Calculated properties

Crystal & Case & Functional & Remark & Result \\
\hline
amorphous oxide with a metal composition of In:Ga:Zn = 1:4:1 & O atom (bonded to 1 In and 2 Ga; 3.18 Å from the defect) at an O vacancy (charge +2; the missing O was bonded to 3 In and 1 Ga; nearest metals In at 2.4 Å, In at 2.5 Å, In at 2.5 Å, Ga at 2.5 Å and Ga at 3.2 Å) & HSE06 on r2SCAN geometries & such values missed their lab check; a learned potential made the glass; includes a lasting rearrangement of the glass & oxygen-17 quadrupolar coupling C_Q 3.95 MHz \\
a-GaZnO (Ga:Zn = 2:1) & O atom (bonded to 3 Ga; 2.25 Å from the defect) at interstitial H (charge -1; as a hydroxyl; nearest metals Ga at 2.4 Å, Zn at 2.5 Å, Zn at 2.7 Å, Ga at 3.2 Å and Ga at 3.2 Å) & LAK on r2SCAN geometries & such values missed their lab check; a learned potential made the glass; metals trap two of the electrons & oxygen-17 quadrupolar coupling C_Q 5.46 MHz \\
a-InGaO (In:Ga = 1:1) & O atom (bonded to 1 In and 2 Ga; 3.96 Å from the defect) at an O vacancy holding two H (charge 0; as two H on metals; the missing O was bonded to 2 In and 1 Ga; nearest metals Ga at 1.7 Å, In at 2.2 Å, In at 2.2 Å, In at 3.6 Å and Ga at 3.7 Å) & r2SCAN meta-GGA & such values missed their lab check; a learned potential made the glass & oxygen-17 quadrupolar coupling C_Q 5.06 MHz; quadrupolar asymmetry 0.31 \\
amorphous In-Ga oxide (In:Ga = 2:1) & O atom (bonded to 2 In and 1 Ga; 3.23 Å from the defect) at an O vacancy (charge +2; the missing O was bonded to 4 In; nearest metals In at 2.2 Å, In at 2.4 Å, In at 2.6 Å, In at 2.7 Å and In at 3.5 Å) & LAK on r2SCAN geometries & such values missed their lab check; a learned potential made the glass & oxygen-17 quadrupolar coupling C_Q 3.39 MHz \\
amorphous oxide with a metal composition of In:Ga:Zn = 2:3:1 & O atom (bonded to 2 In and 1 Ga; 2.75 Å from the defect) at an O vacancy with one H 2.9 Å away (charge -1; as H on metal; the missing O was bonded to 2 In and 2 Ga; the metals nearest to the vacant site are Zn at 0.9 Å, In at 2.2 Å, In at 2.4 Å, Ga at 2.6 Å and Zn at 3.4 Å) & r2SCAN meta-GGA & such values missed their lab check; a learned potential made the glass; metals trap two of the electrons, and in HSE06 such forms are almost never as stable as charge +1 & oxygen-17 quadrupolar coupling C_Q 4.35 MHz; quadrupolar asymmetry 0.31 \\
a-GaZnO (Ga:Zn = 1:5) & O atom (bonded to 4 Zn at 1.90 to 1.98 Å), defect-free, quenched sample 4 & r2SCAN with semicore states & such values missed their lab check; a learned potential made the glass & oxygen-17 quadrupolar coupling C_Q -1.71 MHz \\
a-GaZnO (Ga:Zn = 1:1) & O atom (bonded to 2 Ga and 1 Zn; 2.32 Å from the defect) at an O vacancy holding one H (charge -1; as H on metal; the missing O was bonded to 1 Ga and 3 Zn; nearest metals Zn at 1.7 Å, Ga at 1.7 Å, Zn at 1.8 Å, Zn at 2.1 Å and Zn at 3.7 Å) & HSE06 on r2SCAN geometries & such values missed their lab check; a learned potential made the glass; it may ionize in a larger cell; metals trap two of the electrons & oxygen-17 quadrupolar coupling C_Q 5.65 MHz \\
a-InZnO (In:Zn = 1:3) & O atom (bonded to 2 In and 2 Zn; 2.35 Å from the defect) at interstitial H (charge -1; as a hydroxyl; nearest metals Zn at 2.5 Å, In at 2.5 Å, Zn at 2.6 Å, In at 2.7 Å and Zn at 2.7 Å) & r2SCAN meta-GGA & such values missed their lab check; a learned potential made the glass; it may ionize in a larger cell; metals trap two of the electrons, and in HSE06 such forms are almost never as stable as charge +1; the sign means little, as η is near 1 & oxygen-17 quadrupolar coupling C_Q -2.24 MHz; quadrupolar asymmetry 0.90 \\
amorphous In2O3 & O atom (bonded to 3 In at 2.07 to 2.22 Å), defect-free, quenched sample 7 & r2SCAN with semicore states & such values missed their lab check; a learned potential made the glass & oxygen-17 quadrupolar coupling C_Q 5.46 MHz \\
a-GaZnO (Ga:Zn = 1:2) & O atom (bonded to 1 Ga and 3 Zn; 3.00 Å from the defect) at interstitial H (charge -1; as a hydroxyl; nearest metals Zn at 2.4 Å, Zn at 2.4 Å, Ga at 2.5 Å, Zn at 2.9 Å and Zn at 3.1 Å) & LAK on r2SCAN geometries & such values missed their lab check; a learned potential made the glass; metals trap two of the electrons, and in HSE06 such forms are almost never as stable as charge +1; includes a lasting rearrangement of the glass & oxygen-17 quadrupolar coupling C_Q 3.29 MHz \\
a-InGaO (In:Ga = 1:2) & O atom (bonded to 1 In and 2 Ga; 2.80 Å from the defect) at an O vacancy (charge 0; the missing O was bonded to 3 Ga; nearest metals Ga at 1.6 Å, Ga at 2.0 Å, Ga at 2.1 Å, In at 3.3 Å and Ga at 3.4 Å) & r2SCAN meta-GGA & such values missed their lab check; a learned potential made the glass; includes a lasting rearrangement of the glass & oxygen-17 quadrupolar coupling C_Q 4.68 MHz; quadrupolar asymmetry 0.89 \\
a-InGaO (In:Ga = 1:5) & O atom (bonded to 1 In and 2 Ga; 3.85 Å from the defect) at interstitial H (charge +1; as a hydroxyl; nearest metals Ga at 2.3 Å, Ga at 2.5 Å, In at 2.5 Å, Ga at 2.6 Å and Ga at 3.0 Å) & LAK on r2SCAN geometries & such values missed their lab check; a learned potential made the glass & oxygen-17 quadrupolar coupling C_Q 4.46 MHz \\
a-InZnO (In:Zn = 2:1) & O atom (bonded to 4 In at 2.17 to 2.36 Å), defect-free, quenched sample 8 & r2SCAN with semicore states & such values missed their lab check; a learned potential made the glass & oxygen-17 quadrupolar coupling C_Q 1.83 MHz \\
amorphous oxide with a metal composition of In:Ga:Zn = 3:2:1 & O atom (bonded to 3 In; 2.95 Å from the defect) at interstitial H (charge -1; as H on metal; nearest metals Zn at 1.7 Å, In at 1.8 Å, In at 2.6 Å, In at 3.3 Å and Ga at 3.7 Å) & r2SCAN meta-GGA & such values missed their lab check; a learned potential made the glass; usually not the lowest form at this charge & oxygen-17 quadrupolar coupling C_Q 4.32 MHz; quadrupolar asymmetry 0.08 \\
amorphous In-Ga-Zn oxide (In:Ga:Zn = 5:1:6) & O atom (bonded to 4 In; 3.96 Å from the defect) at interstitial H (charge -1; as H on metal; nearest metals Zn at 1.7 Å, In at 1.9 Å, Zn at 2.2 Å, Zn at 3.3 Å and In at 3.5 Å) & r2SCAN meta-GGA & such values missed their lab check; a learned potential made the glass; usually not the lowest form at this charge & oxygen-17 quadrupolar coupling C_Q 2.22 MHz; quadrupolar asymmetry 0.65 \\
a-GaZnO (Ga:Zn = 5:1) & O atom (bonded to 3 Ga; 3.82 Å from the defect) at an O vacancy holding one H (charge +1; as H on metal; the missing O was bonded to 3 Ga; nearest metals Ga at 1.6 Å, Ga at 2.0 Å, Ga at 3.0 Å, Ga at 3.1 Å and Zn at 3.3 Å) & r2SCAN meta-GGA & such values missed their lab check; a learned potential made the glass; includes a lasting rearrangement of the glass & oxygen-17 quadrupolar coupling C_Q 5.99 MHz; quadrupolar asymmetry 0.30 \\
amorphous oxide with a metal composition of In:Ga:Zn = 10:1:1 & O atom (bonded to 4 In; 2.35 Å from the defect) at interstitial H (charge -1; as a hydroxyl; nearest metals In at 2.4 Å, In at 2.5 Å, In at 2.7 Å, In at 2.9 Å and Ga at 3.2 Å) & HSE06 on r2SCAN geometries & such values missed their lab check; a learned potential made the glass; it may ionize in a larger cell; metals trap two of the electrons, and in HSE06 such forms are almost never as stable as charge +1; includes a lasting rearrangement of the glass & oxygen-17 quadrupolar coupling C_Q 1.75 MHz \\
a-InZnO (In:Zn = 1:2) & O atom (bonded to 1 In and 3 Zn; 3.13 Å from the defect) at an O vacancy (charge 0; the missing O was bonded to 1 In and 2 Zn; nearest metals Zn at 1.6 Å, Zn at 1.6 Å, In at 1.9 Å, Zn at 3.3 Å and Zn at 3.4 Å) & r2SCAN meta-GGA & such values missed their lab check; a learned potential made the glass; the sign means little, as η is near 1 & oxygen-17 quadrupolar coupling C_Q -3.08 MHz; quadrupolar asymmetry 0.93 \\
amorphous oxide with a metal composition of In:Ga:Zn = 2:1:3 & O atom (bonded to 1 In and 3 Zn; to 1 In and 2 Zn without the defect; 2.95 Å from the defect) at interstitial H (charge -1; as H on metal; nearest metals Zn at 1.7 Å, Zn at 1.7 Å, Zn at 2.6 Å, Zn at 2.7 Å and Zn at 3.0 Å) & HSE06 on r2SCAN geometries & such values missed their lab check; a learned potential made the glass; usually not the lowest form at this charge; includes a lasting rearrangement of the glass & oxygen-17 quadrupolar coupling C_Q 2.16 MHz \\
amorphous oxide with a metal composition of In:Ga:Zn = 3:1:1 & O atom (bonded to 2 In and 1 Zn; 3.60 Å from the defect) at an O vacancy holding one H (charge -1; as H on metal; the missing O was bonded to 2 In, 1 Ga and 1 Zn; nearest metals Zn at 2.0 Å, Ga at 2.1 Å, In at 2.3 Å, In at 2.5 Å and In at 3.2 Å) & HSE06 on r2SCAN geometries & such values missed their lab check; a learned potential made the glass; it may ionize in a larger cell; metals trap two of the electrons, and in HSE06 such forms are almost never as stable as charge +1; the sign means little, as η is near 1 & oxygen-17 quadrupolar coupling C_Q 2.65 MHz \\
amorphous Ga2O3 & O atom (bonded to 3 Ga at 1.83 to 1.89 Å) (the 2nd highest in coupling of 3 such), defect-free, quenched sample 6 & LAK on r2SCAN geometries & such values missed their lab check; a learned potential made the glass & oxygen-17 quadrupolar coupling C_Q 5.85 MHz \\
amorphous oxide with a metal composition of In:Ga:Zn = 3:1:2 & O atom (bonded to 2 In and 2 Zn; 3.81 Å from the defect) (the higher in coupling of 2 such) at an O vacancy (charge +2; the missing O was bonded to 1 In, 1 Ga and 1 Zn; nearest metals Zn at 1.8 Å, Ga at 2.0 Å, In at 2.6 Å, In at 3.3 Å and In at 3.4 Å) & r2SCAN meta-GGA & such values missed their lab check; a learned potential made the glass; the structure isn't a minimum in HSE06 & oxygen-17 quadrupolar coupling C_Q -2.40 MHz; quadrupolar asymmetry 0.79 \\
amorphous In-Ga-Zn oxide (In:Ga:Zn = 2:1:2) & O atom (bonded to 2 In and 1 Ga; 3.57 Å from the defect) at an O vacancy (charge +2; the missing O was bonded to 1 In, 1 Ga and 1 Zn; nearest metals Zn at 2.7 Å, Zn at 2.7 Å, Ga at 2.8 Å, In at 3.1 Å and Ga at 3.6 Å) & LAK on r2SCAN geometries & such values missed their lab check; a learned potential made the glass; includes a lasting rearrangement of the glass & oxygen-17 quadrupolar coupling C_Q 5.28 MHz \\
amorphous In-Ga oxide (In:Ga = 3:1) & O atom (bonded to 3 In; 3.23 Å from the defect) at interstitial H (charge -1; as H on metal; nearest metals In at 1.8 Å, In at 1.9 Å, In at 3.0 Å, In at 3.1 Å and In at 3.1 Å) & HSE06 on r2SCAN geometries & such values missed their lab check; a learned potential made the glass; usually not the lowest form at this charge & oxygen-17 quadrupolar coupling C_Q 5.42 MHz \\